Simulation summary

Calculations on the band of the antisymmetric Si-Cl stretch of Cl bonded to Si (one mode per cell) at the reacting site before the step O-H* + O-Si(nPr)Cl2* → (O)2Si(nPr)Cl* + HCl (earlier: Si(nPr)Cl3 binds at O-H and loses Cl as HCl) on a-SiO2 surface at a coverage of 4.1 OH/nm² (supercell cross-section 1.5 nm²) with rev-vdW-DF2 (remark: one small patch, and a learned potential made the glass) yield a ⟨d⟩ of the stretching bonds of 2.065 Å.

With GGA-PBEsol, we obtain for the band of the C-H stretch of CH2 bonded to three Ru (the higher in wavenumber of 2 such; one mode per cell) at the reacting site after the step Me* → CH2* + H* (earlier: Me is adsorbed alone) on bare Ru(0001) (1.0 nm² cell) (remark: the product may have lower forms) a ⟨d⟩ of the stretching bonds of 1.107 Å.

With r2SCAN+rVV10, we obtain for the band of the N-H stretch of hydrogen-bonded NH bonded to C and Si (one mode per cell) at the reacting site before the step O-SiH2(NHtBu)* + H2O → O-SiH2(OH)* + tBuNH2 (earlier: SiH2(NHtBu)2 binds at O-H and loses NHtBu as tBuNH2) on amorphous InGaZnO4 with 6.9 OH per nm² (1.2 nm² cell) (remark: one small patch, and a learned potential made the glass) a ⟨d⟩ of the stretching bonds of 1.025 Å, a Cartesian IFC between the bonded atoms in the bond direction of 36.6 eV/Å² and a H···O hydrogen-bond length of 2.00 Å.

Calculations on the band of the antisymmetric N-H stretch of weakly hydrogen-bonded NH2 bonded to Hf and Si (the lower in wavenumber of 2 such; one mode per cell) at the reacting site after the step N-H* + N-HfCl3* → (N)2HfCl2* + HCl (earlier: HfCl4 binds at N-H and loses Cl as HCl) on β-Si3N4(0001) covered with NH2 (6.0 nm⁻²) and NH (6.0 nm⁻²) (supercell cross-section 1.5 nm²) with GGA-PBEsol (remark: another conformer than in r2SCAN+rVV10; the product may have lower forms) yield a ⟨d⟩ of the stretching bonds of 1.034 Å.

Calculations on the band of the O-H stretch of hydrogen-bonded OH bonded to two Al (mixed with the O-H stretch of weakly hydrogen-bonded OH bonded to two Al; one mode per cell) at the reacting site after the step O-H* + SiH2Cl2 → O-SiH2Cl* + HCl on hydroxyl-covered (0001) face of alpha-Al2O3 with 15.3 bridged OH groups/nm² (supercell cross-section 1.4 nm²) with rev-vdW-DF2 (remark: the product may have lower forms) yield a ⟨d⟩ of the stretching bonds of 0.970 Å.

With rev-vdW-DF2, we obtain for the band of the antisymmetric Si-C stretch of CH3 bonded to Si (mixed with the rock of CH3 bonded to Si; 2 modes per cell) at the reacting site after the step O-H* + SiMe3(NMe2) → O-SiMe3* + HNMe2 on hydroxylated monoclinic HfO2(001) slab carrying 7.6 bridging OH groups per square nanometer (supercell cross-section 1.1 nm²) (remark: the product may have lower forms) a ⟨d⟩ of the stretching bonds of 1.879 Å.

Calculations on the band of the Si-Cl stretch of Cl bonded to Si (mixed with the motion of the slab's own bonds; rock of SiH3 bonded to Si; one mode per cell) at the reacting site after the step SiH3Cl(g) → SiH3* + Cl* (at the two atoms of one dimer (bare Si and bare Si)) on otherwise H-covered Si(001)-2×1 (2.4 nm² cell) with r2SCAN+rVV10 (remark: the product may have lower forms) yield a ⟨d⟩ of the stretching bonds of 2.087 Å, a Cartesian IFC between the bonded atoms in the bond direction of 12.9 eV/Å² and a participation of the named motion in the band of 56 %.